First-principles data

With DFT (r2SCAN), we obtain for Cr8ZnAl3 (P4/mmm, tetragonal) a bulk modulus B0 of 111 GPa.

With DFT (r2SCAN), we obtain for LaRhGa2Si (Imm2, orthorhombic) a dNN(Rh–Si) of 2.44 Å, a dNN(Ga–Si) of 2.50 Å, a NN Ga–Ga separation of 2.52 Å and a dNN(La–Ga) of 3.21 Å.

With r2SCAN+U, we obtain for Sr3LaFe2Ta2O12 (P1, triclinic) an elastic constant C11 of 273 GPa, an elastic constant C12 of 116 GPa, an elastic constant C13 of 126 GPa, an elastic constant C22 of 233 GPa, an elastic constant C23 of 117 GPa and an elastic constant C33 of 241 GPa.

Calculations on PaPt2Zn (R-3m, rhombohedral) with DFT (r2SCAN) yield a Re εr at 633 nm wavelength of 1.6 and an imaginary permittivity ε″ at 633 nm of 23.